Computed values

Task: estimate the rev-vdW-DF2 result for the reaction Ta(N(CH3)2)2* + H* → Ta(N(CH3)2)* + HN(CH3)2* on Al-terminated Al3Ta(110) (remark: the saddle is only one stage's, and another may be higher; DFT didn't follow the whole path).
Answer: transition-state Ta–N bond length for the bond being broken 3.22 Å, N–H distance in the transition state, forming bond 1.03 Å, magnitude of the imaginary vibrational wavenumber at the saddle point, slab kept rigid 112 cm^-1, transition-state net Bader charge of the adsorbate -0.14 e and ΔZPE‡ (forward) 0.14 eV

Task: estimate the rev-vdW-DF2 result for the reaction Ta(NH)Cl3* → TaCl3* + NH* on N-terminated ε-TaN(10-11) (remark: the saddle has no imaginary mode on a rigid slab; the barrier may be too low, as DFT didn't follow the whole path).
Answer: transition-state Ta–N bond length for the bond being broken 3.17 Å, transition-state net Bader charge of the adsorbate -0.99 e and ΔZPE‡ (forward) -0.04 eV